DFT results

According to r2SCAN+rVV10, a surface N atom (bonded to 5 Ti, and to Ti of the adsorbate; 0.1 Å above the adsorbate-free surface's top heavy atom) beside intact adsorbed TiBr4 on TiN(100) (clean surface) (coverage = 0.86/nm2) has a minimum N–Ti bond length of 2.07 Å, a longest N-Ti bond distance of 2.19 Å and a N–Ti(ads) bond length of 1.97 Å.